Computed values

## Ta(110)-supported In5 cluster, most stable structure located, not reacted with the substrate
PBEsol results
remark: the same calculation in r2SCAN+rVV10 missed its lab check
Eb/n relative to isolated adatoms (positive = attractive): 0.30 eV
energy required to detach a single atom from the cluster onto the bare surface as an isolated adatom: 0.42 eV
Eb/n relative to isolated gas-phase atoms (positive = bound): 3.38 eV
energy to split into supported clusters of 3 and 2 atoms: 0.57 eV

## first transition state in the aqueous cleavage of the Ge-F bond of [GeF4-F]⁻ by water (helped by HF), 3 further explicit waters, etchant at 1 mol/L, associative path; at this point: Ge-O forms
ωB97M-V/SMD//B3LYP-D4 results
Wiberg bond index of the Ge–F bond to the leaving group: 0.58
IAO net charge q(Ge) of the central atom: 1.96 e
leaving F atom charge (IAO): -0.60 e
Wiberg bond order (WBO) of the forming germanium–oxygen bond: 0.03

## Ge-doped GaN (P63mc, 2.78% of N sites substituted, 1.2×10²¹ cm⁻³), without spin-orbit coupling, periodic arrangement of neutral dopant atoms, undoped bulk r2SCAN cell dimensions
TASK on r2SCAN geometries results
remark: not checked against measurements; the valence band edge is ill-defined
calculated mean energy of the majority-spin Ge p level in the gap (above the valence band edge): 0.75 eV
calculated bottom of the majority-spin Ge p level in the gap (above the valence band edge): 0.31 eV
calculated top of the majority-spin Ge p level in the gap (above the valence band edge): 1.13 eV
majority-spin Ge p gap-state occupancy: 100 %
share on Ge of the majority-spin Ge p level in the gap: 30 %

## vacuum-separated HfO2 (101) slab containing 7 cation planes and constructed from the nonpolar orthorhombic structure (space group Pbcn), clean slab, indexed to a 4.9 × 5.7 × 5.2 Å bulk cell
r2SCAN+rVV10 results
remark: not checked against measurements; the k-mesh can miss a band edge
electron affinity χ referenced to the bulk CBM on the side with the higher vacuum level: 1.75 eV
electron affinity from the bulk CBM at the surface with the lower vacuum level: 1.44 eV

## gas-phase reaction Si(NMe2)(OMe)3 → SiH(OMe)3 + MeN=CH2
ωB97M(2)//PBE0-D3(BJ) results
remark: not checked against measurements
reaction enthalpy change, ΔH_rxn (298 K): 167.1 kJ/mol

## the reaction NH2* + O* → NH* + OH* on Ir(111)
optB88-vdW//rev-vdW-DF2 results
remark: not checked against measurements
reaction energy with each species adsorbed separately: 0.06 eV

## chlorine-terminated Ge(110) surface, reaction GeH4(g) + Cl* → H* + GeH3Cl(g) (exchange with a surface group; the two bonds swap partners) at a surface Ge atom, 1.36 nm² surface cell
ωB97M-V//r2SCAN+rVV10 with a CCSD(T) cluster correction results
remark: not checked against measurements; includes a rearrangement after desorption; includes the strain of a crowded layer
E_des of the gaseous product: -1.06 eV

## amorphous InGaZnO4 with 6.9 OH per nm², surface O atom (bonded to H and Ga; donating an H bond to O; level with the surface's top heavy atom)
r2SCAN+rVV10 results
remark: one small patch, and a learned potential made the glass; the surface is metastable, as it has a lower form
internuclear distance of the oxygen-hydrogen bond: 0.97 Å
internuclear distance of the oxygen-gallium bond: 1.78 Å
H···O hydrogen-bond length (as donor): 2.26 Å

## Ni(100) substrate with a pseudomorphic Co coating
r2SCAN+rVV10 results
remark: this method missed its lab check on wetting; the reference is hcp Co, though this method puts fcc lower
formation energy per atom of monolayer 1 relative to the unstrained bulk metal (negative = wetting): 0.02 eV
energy cost per atom of growing monolayer 2 from strain-free bulk metal: -0.11 eV
energy cost per atom of growing monolayer 3 from strain-free bulk metal: -0.02 eV
formation energy of the first monolayer per unit area, from the bulk metal and the bare substrate: 0.05 J m⁻²

## near-interface O vacancy in HfO2/Si(001), amorphous HfO2 side, 5.3 Å from Si/HfO2 interface 1 at the upper Si(001) face, site coordinated to 3 Hf
HSE06 results
remark: one site in one model; one charge is only metastable; the glass itself may hold the carrier; this method missed its lab check; includes rebonding
charge transition level above the Si VBM for 0 → +1, at the fixed geometry of the initial charge state: 0.57 eV
E(q = +1, geometry of q = 0) − E(q = +1, relaxed geometry): 1.10 eV
ΔQ (+1/0): 7.9 amu^½ Å

## Si3N4, N primary knock-on atom (PKA), β-Si3N4, 182-atom supercell, T = 0 K, single 20.6 eV recoil event, site not on a 3-fold axis, coordinated by 3 Si, initial velocity along [-0.17 0.03 0.14 1], 56° from the vector to a bonded atom, Si lying 1.0 Å along and 1.4 Å off the recoil line
r2SCAN molecular dynamics results
PE at 26.14 fs, referenced to the perfect lattice: 13.44 eV
PE at 39.57 fs, referenced to the perfect lattice: 15.58 eV
PE at 59.74 fs, referenced to the perfect lattice: 15.69 eV
PE at 87.72 fs, referenced to the perfect lattice: 16.23 eV
PE at 129.63 fs, referenced to the perfect lattice: 15.10 eV
PE at 195.42 fs, referenced to the perfect lattice: 13.94 eV

## gaseous BF3(py), name: trifluoro(pyridine)boron
binary-encounter-Bethe (BEB) theory on Hartree-Fock orbitals with an ωB97M-V threshold results
remark: not checked against measurements
peak electron-impact total ionization cross section (TICS): 14.5 Å²
peak position of the electron-impact ionization cross section: 96 eV

## tellurantimony (Sb2Te3), Si_{Sb} defect
r2SCAN+rVV10 results
Si–Te nearest-neighbour bond length for charge -1: 2.78 Å
off-center displacement of Si (charge state -1): 0.02 Å

## conversion of NH3* + O* to NH2* + OH* on the Si termination of C49-TiSi2(021) (cell axes a < c < b)
harmonic transition-state theory on optB88-vdW//rev-vdW-DF2 results
remark: the same calculation in rev-vdW-DF2 missed its lab check on barriers
log10 of the forward rate constant in site⁻¹ s⁻¹ at 200 °C and unit coverages: 10.0
log10 of the forward rate constant in site⁻¹ s⁻¹ at 300 °C and unit coverages: 10.4
log10 of the forward rate constant in site⁻¹ s⁻¹ at 400 °C and unit coverages: 10.7
log10 kb (s⁻¹ per site, unit coverages) at 300 °C: 5.5

## As-substituted 4H-SiC (P63mc, dopant concentration 3.8×10²⁰ cm⁻³, 0.781% of C positions), charge-neutral periodic doping, hexagonal site bonded to 4 silicon atoms, cell fixed to the undoped r2SCAN lattice, dopant site symmetry 3m, no spin-orbit interaction
LAK on r2SCAN geometries results
remark: not checked against measurements; another form is close in energy, and other methods may prefer it
number of delocalised electrons contributed per dopant: 1

## formation of surface-bound cyclopentadiene (C5H6) and H from adsorbed cyclo[CH2CH2CHCHCH] on the Si termination of Mo3Si(110)
harmonic transition-state theory on RPBE//rev-vdW-DF2 results
lg(k_fwd/s⁻¹) at 200 °C: 2.7
lg(k_fwd/s⁻¹) at 300 °C: 4.3
lg(k_fwd/s⁻¹) at 400 °C: 5.5
log10 kb (s⁻¹ per site, unit coverages) at 300 °C: 9.5

## charge-compensated La/Al co-doped polar orthorhombic Hf0.5Zr0.5O2 (Pca2_1) with La on 3.12% and Al on 3.12% of cation sites and vacancies on 1.56% of O sites, mechanically free, single SQS configuration Hf15Zr15LaAlO63, uniform polarization flip, spacer layers turn polar and polar layers turn into spacers
r2SCAN+rVV10 results
remark: this method missed its lab check; another path to the same state is lower; real films switch at far lower fields
intrinsic coercive field from max. dE/dP along the path, forward switching: 12.1 MV/cm
homogeneous-switching coercive field from the path's steepest slope, backward: 12.8 MV/cm

## reaction H2O2 + SiH(OSiH3)3 → Si(OOH)(OSiH3)3 + H2 in aqueous solution, purely implicit solvation in pure water, undissociated molecules at 1 M
ωB97M-V/SMD//B3LYP-D4 results
remark: checked against only a few measurements
Gibbs free energy of reaction at 25 °C: -60.7 kJ/mol
electronic energy change of the reaction: -62.1 kJ/mol

## gas-phase ion-pair formation e⁻ + TeMe(NHMe) → Te(NHMe)⁺ + CH3⁻ + e⁻
B2GP-PLYP-D3(BJ)//ωB97X-D3(BJ) results
remark: not checked against measurements; a ground state's spin is unsure
thermodynamic threshold (T = 0 K): 9.81 eV

## hydroxylated (0001) surface of wurtzite ZnO with 5.6 bridging OH groups per nm², Cl atom (in Cl3Hf; bonded to Hf) of the adsorbed product of the step O-H* + HfCl4 → O-HfCl3* + HCl, at a coverage of 0.92/nm²
PBEsol ΔSCF on r2SCAN+rVV10 geometries results
remark: its lab check passed, but had no case like this; the slab has an unscreened polarization field; the slab's own field lowers the top's lines by roughly 0.2 eV against the substrate's; the product may have lower forms
Cl 2p3/2 core-level binding energy (CLBE, from the surface's pre-adsorption vacuum level, aligned to one measured peak): 201.86 eV

## SiCl4 on AlN(0001), top Al atoms three-quarters NH2-terminated and one-quarter NH3-terminated, molecular adsorption, coverage 1.00 nm⁻²
RPBE-D3//r2SCAN+rVV10 results
remark: not checked against measurements; the slab has an unscreened polarization field; at best metastable, as a reacted form is lower in r2SCAN+rVV10
E_ads (negative for stable adsorption): -0.39 eV

## O on C's site in a stack of monoclinic HfO2(001) between TaC(001) electrodes, 4.4 Å inside the electrode from interface 1, at a site bonded to 6 Ta, 7.5×10¹³ per cm²
PBEsol results
remark: one site in one model
net atomic charge of O from Bader analysis: -1.39 e

## the C40 TaSi2(0001) / 6.7 Cl atoms per nm² / C40 TaSi2(0001) junction, listed from the bottom up, close-packed rows parallel
PBEsol results
remark: the same calculation in r2SCAN missed its lab check; an idealized interface; the parted faces rebuild
W_sep at the weakest cut: 0.78 J m⁻²

## amorphous InGaZnO_x (In/Ga/Zn molar ratio 1/3/2), Ga atom (bonded to 4 O; 3.16 Å from the defect) at an O vacancy (charge +2; the missing O was bonded to 2 Ga and 1 Zn; nearest metals Ga at 2.3 Å, Zn at 2.7 Å, Ga at 3.2 Å, Ga at 3.4 Å and Zn at 3.5 Å)
r2SCAN results
remark: such values missed their lab check; a learned potential made the glass
gallium-71 quadrupolar coupling C_Q: 31.3 MHz
ηQ: 0.84

## gaseous AsH2(NHMe), name: (methylamino)arsine
ωB97M-V without VV10//ωB97X-D3(BJ) results
remark: not checked against measurements
isotropic static electronic polarizability: 8.28 Å³

## an adlayer of CHC on Ru(10-15), 1.35 nm² cell
RPBE//rev-vdW-DF2 results
adlayer formation energy per adsorbate at 8.9/nm², with gaseous CH4 and H2 as reference states: 2.97 eV

## gas-phase reaction BCl2(NEtMe) → BHCl2 + MeN=CHMe
transition-state theory on PBE0-D3(BJ) results
remark: not checked against measurements
decadic logarithm of k∞ in s⁻¹ at a temperature of 200 °C: -13.3
decadic logarithm of k∞ in s⁻¹ at a temperature of 300 °C: -8.7
decadic logarithm of k∞ in s⁻¹ at a temperature of 400 °C: -5.4

## dissociative electron attachment to gas-phase AlCl2(OH) yielding Cl⁻ and AlCl(OH)
B2GP-PLYP-D3(BJ)//ωB97X-D3(BJ) results
remark: not checked against measurements
thermodynamic threshold (T = 0 K): 1.45 eV

## gaseous Pt(C2H5)Cl2I(CO)
ωB97X-D3(BJ) results
molecular dipole moment: 5.00 D

## wurtzite-type Al0.75Sc0.25N(0001) capacitor with Si-terminated NiSi2(111) electrodes at zero bias, 8 cation planes thick, ordered alloy with zigzag chains of the rarer cation, fluorite-type NiSi2 strained to fit the film, abrupt single-domain model
r2SCAN+rVV10 results
remark: not checked against measurements
out-of-plane zero-field polarization of the structure at the film center, relative to the layered hexagonal phase: 116.1 μC/cm2
displacement field D in the middle of the film: 115.9 μC/cm2
out-of-plane strain εzz in the middle of the film (vs. bulk at the same in-plane lattice constants): -0.1 %
avg. out-of-plane polar cation–anion offset (bulk): 0.55 Å

## gaseous IrF
PBE0-D3(BJ) results
remark: spin-orbit coupling is treated only roughly
dipole moment μ: 3.14 D
ε_HOMO: -6.77 eV
calculated HOMO-LUMO separation: 3.02 eV
zero-point vibrational correction: 3.8 kJ/mol
standard molar entropy S°_m(298 K): 246 J/(mol K)
harmonic wavenumber of the strongest infrared band: 634 1/cm

## the reaction CHCCHCHCHO* + O* → CHCCHCHCO* + OH* on Mo(110)
harmonic transition-state theory on r2SCAN+rVV10//rev-vdW-DF2 results
remark: the same calculation in rev-vdW-DF2 missed its lab check on barriers
log10 of the forward rate constant in site⁻¹ s⁻¹ at 200 °C and unit coverages: -1.9
log10 of the forward rate constant in site⁻¹ s⁻¹ at 300 °C and unit coverages: 0.8
log10 of the forward rate constant in site⁻¹ s⁻¹ at 400 °C and unit coverages: 2.6
log10 kb (s⁻¹ per site, unit coverages) at 300 °C: 4.9